{"compound": "Al6AsP3Sb2", "space_group": "C2", "method": "DFT-PBEsol", "remark": "doubtful", "average electronic part of the relative permittivity": 9.992, "n_avg (long-wavelength limit, mean over directions)": 3.161}